First-principles data

AlSb (F-43m, No. 216), knocked-on aluminum atom, bonded to 4 Sb, 144-atom cell at 0 K, kicked about 3° off [110], 38° from pointing at a bonded neighbour, on a line that passes 0.2 Å from the Al atom 4.4 Å ahead, one trajectory after a recoil of 11.9 eV by r2SCAN molecular dynamics => distance of the struck atom from its site (at 3.67 fs) 0.34 Å, distance of the struck atom from its site (at 4.92 fs) 0.45 Å, distance of the struck atom from its site (at 7.47 fs) 0.67 Å, distance of the struck atom from its site (at 11.6 fs) 1.00 Å, distance of the struck atom from its site (at 16.24 fs) 1.32 Å, distance of the struck atom from its site (at 24.18 fs) 1.81 Å
InGaAs2, recoiling Ga atom, CuAu-ordered zinc blende structure, bonded to 4 As, 144-atom cell at 0 K, kicked along [-0.41 -1 -0.02], 41° from pointing at a bonded neighbour, on a line that passes 1.3 Å from the As atom 4.7 Å ahead, one trajectory after a recoil of 24.8 eV by r2SCAN molecular dynamics => distance of the struck atom from its site (at 5.39 fs) 0.44 Å, distance of the struck atom from its site (at 8.17 fs) 0.67 Å, distance of the struck atom from its site (at 12.49 fs) 1.00 Å, distance of the struck atom from its site (at 17.05 fs) 1.34 Å, distance of the struck atom from its site (at 26.63 fs) 1.99 Å, distance of the struck atom from its site (at 38.17 fs) 2.76 Å
WS2, knocked-on tungsten atom, 2H polytype, bonded to 6 S, 150-atom cell at 0 K, at r2SCAN+rVV10's lattice, kicked along [-1 0.73 0.27 -0.02], 55° from pointing at a bonded neighbour, on a line that passes 0.8 Å from the W atom 3.1 Å ahead, one trajectory after a recoil of 51.4 eV by r2SCAN molecular dynamics => distance of the struck atom from its site (at 1058.75 fs) 1.22 Å, distance of the struck atom from its site (at 1586.44 fs) 2.17 Å
AlAs (F-43m, No. 216), knocked-on aluminum atom, bonded to 4 As, 144-atom cell at 0 K, kicked along [0.34 0.92 -1], 49° from pointing at a bonded neighbour, on a line that passes 1.0 Å from the Al atom 3.9 Å ahead, one trajectory after a recoil of 9.95 eV by r2SCAN molecular dynamics => distance of the struck atom from its site (at 37.57 fs) 2.49 Å, distance of the struck atom from its site (at 55.51 fs) 3.20 Å, distance of the struck atom from its site (at 80.81 fs) 3.81 Å, distance of the struck atom from its site (at 124.64 fs) 4.57 Å, distance of the struck atom from its site (at 183.08 fs) 4.88 Å, distance of the struck atom from its site (at 270.73 fs) 5.05 Å
WSe2, recoiling W atom, 2H polytype, bonded to 6 Se, 150-atom cell at 0 K, at r2SCAN+rVV10's lattice, kicked about 3° off the line of one of its bonds, away from that neighbour, 42° from pointing at a bonded neighbour, 47° from the c axis, on a line that passes 1.4 Å from the Se atom 3.9 Å ahead, one trajectory after a recoil of 24.8 eV by r2SCAN molecular dynamics => distance of the struck atom from its site (at 9.71 fs) 0.49 Å, distance of the struck atom from its site (at 14.47 fs) 0.71 Å, distance of the struck atom from its site (at 19.65 fs) 0.93 Å, distance of the struck atom from its site (at 28.6 fs) 1.25 Å, distance of the struck atom from its site (at 42.31 fs) 1.67 Å, distance of the struck atom from its site (at 64.35 fs) 2.21 Å
Sb2Te3, knocked-on tellurium atom, tetradymite structure, bonded to 6 Sb, 140-atom cell at 0 K, at r2SCAN+rVV10's lattice, kicked along [0.61 -1 0.39 -0.08], 37° from pointing at a bonded neighbour, on a line that passes 1.6 Å from the Te atom 4.0 Å ahead, one trajectory after a recoil of 20.6 eV by r2SCAN molecular dynamics => distance of the struck atom from its site (at 78.21 fs) 3.16 Å, distance of the struck atom from its site (at 117.59 fs) 3.55 Å, distance of the struck atom from its site (at 179.64 fs) 3.68 Å, distance of the struck atom from its site (at 262.14 fs) 3.98 Å, distance of the struck atom from its site (at 397.14 fs) 4.01 Å, distance of the struck atom from its site (at 592.14 fs) 3.17 Å
MoS2, knocked-on sulfur atom, 2H polytype, bonded to 3 Mo, 150-atom cell at 0 K, at r2SCAN+rVV10's lattice, kicked along [-0.11 -0.89 1 -0.55], 104° from pointing at a bonded neighbour, on a line that passes 1.1 Å from the S atom 4.7 Å ahead, one trajectory after a recoil of 14.3 eV by r2SCAN molecular dynamics => distance of the struck atom from its site (at 443.9 fs) 5.08 Å
GaN (P6_3mc, No. 186), knocked-on nitrogen atom, wurtzite structure, bonded to 4 Ga, 192-atom cell at 0 K, kicked along [-1 0.57 0.43 0.55], 33° from pointing at a bonded neighbour, on a line that passes 1.1 Å from the Ga atom 1.6 Å ahead, one trajectory after a recoil of 17.2 eV by r2SCAN molecular dynamics => distance of the struck atom from its site (at 293.11 fs) 3.72 Å, distance of the struck atom from its site (at 440.48 fs) 4.07 Å
BN, recoiling B atom, hexagonal BN structure, bonded to 3 N, 192-atom cell at 0 K, at r2SCAN+rVV10's lattice, kicked along [-1 0.31 0.69 0.57], 47° from pointing at a bonded neighbour, on a line that passes 0.8 Å from the N atom 4.0 Å ahead, one trajectory after a recoil of 42.8 eV by r2SCAN molecular dynamics => distance of the struck atom from its site (at 22.73 fs) 3.22 Å, distance of the struck atom from its site (at 34.48 fs) 3.33 Å, distance of the struck atom from its site (at 50.63 fs) 3.62 Å, distance of the struck atom from its site (at 77.72 fs) 4.14 Å, distance of the struck atom from its site (at 113.78 fs) 4.57 Å, distance of the struck atom from its site (at 172.07 fs) 4.08 Å
HfO2, knocked-on hafnium atom, monoclinic baddeleyite structure, axes a < b < c, β = 99°, bonded to 7 O, 192-atom cell at 0 K, kicked about 3° off [001], 31° from pointing at a bonded neighbour, on a line that passes 1.1 Å from the O atom 1.8 Å ahead, one trajectory after a recoil of 39.1 eV by r2SCAN molecular dynamics => distance of the struck atom from its site (at 93.3 fs) 3.64 Å, distance of the struck atom from its site (at 139.5 fs) 3.76 Å, distance of the struck atom from its site (at 205.9 fs) 3.79 Å, distance of the struck atom from its site (at 308.85 fs) 3.67 Å, distance of the struck atom from its site (at 462.59 fs) 3.00 Å, distance of the struck atom from its site (at 695.09 fs) 3.24 Å
InGaZnO4, recoiling O atom, layered, Ga/Zn-ordered structure, axes b < a < c, bonded to 3 In and 1 Zn, 182-atom cell at 0 K, kicked along [0.04 1 0.49], 31° from pointing at a bonded neighbour, on a line that passes 1.1 Å from the O atom 2.6 Å ahead, one trajectory after a recoil of 20.6 eV by r2SCAN molecular dynamics (remark: may be off, as a trajectory didn't conserve energy well) => distance of the struck atom from its site (at 315 fs) 3.74 Å, distance of the struck atom from its site (at 468.3 fs) 3.52 Å